{"compound": "NaCdSb", "space_group": "Pnma", "method": "DFT (r2SCAN)", "atomic volume [A^3/atom]": 26.9}
{"compound": "PbGe9", "space_group": "#44", "method": "GFN1-xTB (tight binding)", "atomic volume [A^3/atom]": 25.7}
{"compound": "Cu2MnHfF8", "space_group": "#82", "method": "PBE+U", "atomic volume [A^3/atom]": 12.5}
{"compound": "cesium hexafluoroplatinate(IV) (Cs2PtF6)", "space_group": "#164", "method": "DFT (PBE)", "atomic volume [A^3/atom]": 20.4}